Calculated properties

formula & system & method & remark & impurity segregation energy with respect to a substitutional lattice site in bulk MoSi2 (negative if bound) [eV] \\
\hline
Cu substituting for Si at the (211) twin boundary in C11b MoSi2 & substituting for Si 3.4 Å from the boundary plane, one solute atom per 0.85 nm² & r2SCAN meta-GGA & not checked against measurements & 0.04 \\
B_Si at the coincidence interface of tetragonal MoSi2(110) with α-quartz SiO2(0001) terminated by O & substituting for Si 2.5 Å from the interface plane, one solute atom per 1.59 nm², matched at 9:7 surface cells, rotated by 19°, SiO2 strained by 4.4% and 4% & r2SCAN meta-GGA & not checked against measurements; an idealized interface, with no sites tried inside the SiO2; the partner has distorted; the solute relaxes over 1 Å off that site & -0.57 \\
Si-site C substitution at the coincidence interface joining tetragonal MoSi2(110) to TiN(001) & substitution at the most compressed Si site, coverage one solute per 1.06 nm², 6 and 12 surface cells matched, relative rotation 1.7°, TiN strained 2.7% and -3.8% & r2SCAN meta-GGA & not checked against measurements; an idealized interface, with no sites tried inside the TiN & -0.45 \\